{"formula": "α-In2Se3-type In2S3 bilayer with the fourfold sides facing outward, sliding AbBcA BaCcB → AbBcA CbAaC", "case": "under a vertical pressure of 1 GPa, sites lettered from the bottom, anions in capitals", "xc": "r2SCAN+rVV10", "remark": "not checked against measurements", "magnitude of the electrostatic potential step across a lone α-In2Se3-type In2S3 layer on this lattice [V]": 1.64, "2D elastic constant C11 of one layer [N/m]": 87.1, "2D elastic constant C12 of one layer [N/m]": 32.7}
{"formula": "F-43m AlAs host with zinc incorporated at 3.12% of the aluminum lattice positions (6.8×10²⁰ cm⁻³)", "case": "periodic array of neutral dopants, at the undoped r2SCAN lattice, no spin-orbit coupling", "xc": "TASK on r2SCAN geometries", "remark": "not checked against measurements", "Fermi level below the valence band edge (undoped host with as many holes in rigid bands) [eV]": 0.145, "density of states at the Fermi level (undoped host with as many holes in rigid bands) [per eV per cm³]": 6.9e+21}
{"formula": "diamond cubic elemental silicon", "sg": "Fd-3m", "case": "S_{Si}–Au_{Si}, net spin 1 μB at charge 0 and 0 μB at charge -1", "xc": "DD-r2SCAN + one-dimensional multiphonon theory with HSE06 coupling", "remark": "such values missed their lab check badly, and real capture can be far faster", "direct multiphonon capture cross-section at 300 K (electron capture at charge 0) [cm²]": 3.6e-15}
{"formula": "dissociation of adsorbed N2H4 into adsorbed NH2NH and H on PF3-precovered Rh(111) (3.0 PF3 per nm²)", "case": "1.01 nm² cell", "xc": "harmonic transition-state theory on rev-vdW-DF2", "remark": "this method missed its lab check on clean surfaces' barriers", "log10 of the forward rate constant in s⁻¹ (200 °C)": 4.8, "log10 of the forward rate constant in s⁻¹ (300 °C)": 6.2, "log10 of the forward rate constant in s⁻¹ (400 °C)": 7.2, "log10 of the backward rate constant in s⁻¹ (300 °C, per site at unit coverages)": 3.1}
{"formula": "tantalum on the aluminum site near the interface of a-Al2O3 on a-InGa3Zn2O8", "case": "0.1 Å into the amorphous InGa3Zn2O8 from interface 1, at a site bonded to 5 O", "xc": "r²SCAN", "remark": "one site in one model; shallow levels aren't counted", "stable charge across the gap of amorphous InGa3Zn2O8 [e]": 2}
{"formula": "gas-phase proton-transfer reaction WCl2I3 + HI → WClI4 + HCl", "xc": "PW6B95-D3(BJ)//ωB97X-D3(BJ)", "remark": "the same calculation in ωB97M-V missed its lab check on activation energies; strong spin-orbit coupling is left out", "activation enthalpy at 298 K (from separated reactants, doublet path) [kJ/mol]": 13.6}
{"formula": "amorphous InGaZnO4 of low density (4.75 g/cm³)", "case": "hydroxyl's H at interstitial H (charge +1)", "xc": "HSE06 on r2SCAN geometries", "remark": "such values missed their lab check, which had only other elements; a learned potential made the glass; some sites aren't minima in HSE06; some sites include a lasting rearrangement of the glass", "size of the quadrupole coupling C_Q of ²H (mean over 33 sites) [MHz]": 0.256, "size of the quadrupole coupling C_Q of ²H (lowest of 33 sites) [MHz]": 0.114, "size of the quadrupole coupling C_Q of ²H (highest of 33 sites) [MHz]": 0.313, "scatter (1σ) of the size of the quadrupole coupling C_Q of ²H (over 33 sites) [MHz]": 0.049}
{"formula": "In-Ga-Zn oxide (amorphous, 4:1:1 metal atomic ratio)", "case": "In atom (bonded to 4 O; to 5 O without the defect; 2.51 Å from the defect) at an O vacancy holding one H (charge +1; as H on metal; the missing O was bonded to 4 In; nearest metals In at 2.1 Å, In at 2.3 Å, In at 2.5 Å, In at 2.6 Å and Ga at 3.3 Å)", "xc": "r²SCAN", "remark": "such values missed their lab check, which had only other elements; a learned potential made the glass", "quadrupole coupling C_Q of ¹¹⁵In [MHz]": -261, "field-gradient asymmetry η": 0.77}
{"formula": "(110) ZnF2", "case": "reaction Zn* + 2 F* + CH3CN(g) → Zn vacancy + ZnF2(CH3CN)(g) at a top Zn atom (originally bonded to 5 F), 1.65 nm² cell", "xc": "r2SCAN+rVV10", "remark": "not checked against measurements", "overall reaction energy per atom removed [eV]": 3.34}
{"formula": "β-Si3N4(0001) surface terminated with 6.0 NH2 and 6.0 NH per nm²", "case": "gain peak (mostly the rock of CH3 bonded to O) in the infrared difference spectrum (after less before, reacting groups only, field normal to the surface, 20 cm-1 line width) of the step N-H* + SiPh(OMe)3 → N-SiPh(OMe)2* + MeOH, 1.5 nm² cell", "xc": "r2SCAN+rVV10", "remark": "such values missed their lab check in r2SCAN+rVV10; the product may have lower forms", "harmonic wavenumber [cm-1]": 1200}
{"formula": "Si–H bond of the cluster SiH(NH2)2–H (hydrogen-rich nitride/polysilazane model) oxidized by aqueous H2O2", "case": "3 further explicit waters, etchant at 1 mol/L, multistep oxidation", "xc": "PBE0-D3(BJ)/SMD//B3LYP-D4", "remark": "this method missed its lab check", "Gibbs energy of the reactant complex relative to the separated reactants (25 °C) [kJ/mol]": 12.4, "Gibbs energy of the first transition state relative to the separated reactants (Si-O forms and 2 H transfers, 25 °C) [kJ/mol]": 54.6, "Gibbs energy of the first intermediate relative to the separated reactants (adduct, 25 °C) [kJ/mol]": 42.3, "Gibbs energy of the second intermediate relative to the separated reactants (adduct, 25 °C) [kJ/mol]": -13.0, "Gibbs energy of the third transition state relative to the separated reactants (Si-O forms and H transfer, 25 °C) [kJ/mol]": 40.7, "Gibbs energy of the third intermediate relative to the separated reactants (adduct, 25 °C) [kJ/mol]": 21.4}
{"formula": "aqueous cleavage of the Si-C bond of Si(OH)F2-CH2SiH3 (a cluster model of SiC or SiCO) by water (helped by NH3)", "case": "3 further explicit waters, etchant at 1 mol/L, associative path", "xc": "ωB97M-V/SMD//B3LYP-D4", "remark": "this method missed its lab check", "Gibbs energy of the reactant complex relative to the separated reactants (25 °C) [kJ/mol]": 0.8, "Gibbs energy of the first transition state relative to the separated reactants (Si-O forms and H transfer, 25 °C) [kJ/mol]": 39.7, "Gibbs energy of the intermediate relative to the separated reactants (adduct, 25 °C) [kJ/mol]": -6.1, "Gibbs energy of the second transition state relative to the separated reactants (Si-C breaks and H transfer, 25 °C) [kJ/mol]": 130.7, "Gibbs energy of the product complex relative to the separated reactants (25 °C) [kJ/mol]": -93.4}
{"formula": "monoclinic zirconium oxide", "case": "Nb_{Zr}–Mg_{Zr}, charge -2, spin 1/2, about C1 symmetry, nucleus: O with 1 Zr at 1.98 Å, 1 Nb at 1.99 Å and 1 Mg at 2.16 Å, 1.99 Å from the atom with the most spin", "xc": "r2SCAN on HSE06 geometries", "net spin on the atom (in its Voronoi cell) [electrons]": 0.033}
{"formula": "O in an interstitial site of the Σ3 (112)[1-10] symmetrical tilt boundary in CsCl-structured IrAl", "case": "most stable interstitial site, one solute atom per 0.88 nm²", "xc": "r²SCAN", "remark": "not checked against measurements", "segregation energy from an interstitial site in bulk IrAl (negative if bound) [eV]": -1.87}
{"formula": "elementary step BH3* → BH2* + H* on Mo(110) precovered with 2.3 cyclopentadienyl groups per nm²", "case": "1.75 nm² cell", "xc": "RPBE//rev-vdW-DF2", "remark": "the barrier may be too high, as the path starts above the reactants' lowest state", "activation barrier from the adsorbed reactant [eV]": 0.51, "reverse activation barrier from the separately adsorbed products [eV]": 0.55}
{"formula": "reaction Ru(dmbd)(CO)3* → Ru(dmbd)(CO)2* + CO* on Ru(0001) precovered with 3.8 CO per nm²", "case": "1.59 nm² cell, dmbd: 2,3-dimethylbutadiene", "xc": "r2SCAN+rVV10//rev-vdW-DF2", "remark": "the same calculation in rev-vdW-DF2 missed its lab check on clean surfaces' barriers; a ligand is bound by another atom than usual; an adsorbed state may be short-lived", "activation barrier from the adsorbed reactant [eV]": 0.38}
{"formula": "BN", "sg": "F-43m", "case": "vacancy of B next to interstitial H, charge 0, spin 1, about C3v symmetry, nucleus: B with 4 N at 1.53 to 1.58 Å, 1.53 Å from the atom with the most spin, mean of 6 alike", "xc": "HSE06", "quadrupole coupling eQVzz/h of ¹¹B [MHz]": -0.31, "field-gradient asymmetry η": 0.81, "net spin on the atom (in its Voronoi cell) [electrons]": -0.002, "net s spin on the atom (in its PAW sphere) [electrons]": -0.003, "net p spin on the atom (in its PAW sphere) [electrons]": -0.007}
{"formula": "hafnium zirconate", "sg": "Pc", "case": "Y_{Zr}–Ta_{Hf}, polar orthorhombic phase, Hf and Zr in alternate (001) planes, charge -1, spin 1/2, about C1 symmetry, nucleus: Y with 7 O at 2.19 to 2.37 Å, part of the defect, 3.71 Å from the atom with the most spin", "xc": "PBEsol on HSE06 geometries", "net spin on the atom (in its Voronoi cell) [electrons]": 0.001}
{"formula": "layered hexagonal phase of GaN containing calcium at 16.7% and silicon at 16.7% of the cation sites, constrained to stay flat", "case": "clamped to the wurtzite phase's (0001) plane at -2% biaxial strain, one quasi-random Ga32Ca8Si8N48 cell", "xc": "r²SCAN", "remark": "the same calculation in HSE06 missed its lab check", "calculated band gap (counting any defect levels) [eV]": 1.03}
{"formula": "β-Ga2O3", "sg": "C2/m", "case": "S on O's site, charge +1, spin 1/2, on the O site with 3 Ga at a mean 1.91 Å, about C1 symmetry, nucleus: Ga with 6 O at 1.92 to 2.06 Å, 3.25 Å from the atom with the most spin", "xc": "PBEsol on HSE06 geometries", "remark": "this charge is never the stable one; the isotropic part lacks core polarization", "isotropic ⁶⁹Ga hyperfine coupling a [MHz]": -23.6, "axial ⁶⁹Ga hyperfine coupling b (A∥ = a + 2b) [MHz]": -0.26}
{"formula": "transition state 2 of the aqueous Si(OH)3-NHSiH3 + H3PO4 reaction (Si-N cleavage, silicon nitride cluster model)", "case": "6 further explicit waters, etchant at 1 mol/L, associative path; at this point: Si-N breaks", "xc": "ωB97M-V/SMD//B3LYP-D4", "Si-N Wiberg bond order (bond to the leaving group)": 0.16, "intrinsic atomic orbital charge on the central Si [e]": 1.89, "intrinsic atomic orbital charge on the leaving N [e]": -0.99}
{"formula": "cubic Y2O3", "sg": "Ia-3", "case": "N on O's site next to interstitial H, charge -1, spin 1/2, about C1 symmetry", "xc": "DD-PBE0 on HSE06 geometries", "remark": "this charge is never the stable one", "net spin on all the H atoms [electrons]": 0.00, "net spin on all the N atoms [electrons]": 0.01, "net spin on all the O atoms [electrons]": 0.38, "net spin on all the Y atoms [electrons]": 0.61}
{"formula": "amorphous In-Ga oxide (In:Ga = 1:5)", "case": "O atom (neighbours Ga at 1.83 Å (which has 4 O), Ga at 1.92 Å (3 O), In at 2.14 Å (6 O); 3.02 Å from the defect) at an O vacancy holding one H (charge -1; as H on metal; the missing O was bonded to 1 In and 2 Ga; nearest metals Ga at 1.3 Å, Ga at 1.8 Å, In at 2.4 Å, Ga at 3.1 Å and Ga at 3.6 Å)", "xc": "LAK ΔSCF on r2SCAN geometries", "remark": "not checked against measurements; a learned potential made the glass; the structure isn't a minimum in HSE06; it may ionize in a larger cell; metals trap two of the electrons, and in HSE06 such forms are almost never as stable as charge +1; without the cell's charged background, about 0.2 eV higher per unit of positive charge", "core-level O 1s binding-energy shift (relative to its element's mean in the defect-free film) [eV]": -1.09}
{"formula": "amorphous In-Ga-Zn oxide (In:Ga:Zn = 2:1:3)", "case": "Zn atom (bonded to 4 O at 1.94 to 2.05 Å), defect-free, quenched sample 6", "xc": "LAK on r2SCAN geometries", "remark": "such values missed their lab check; a learned potential made the glass", "quadrupole coupling C_Q of ⁶⁷Zn [MHz]": 24.2}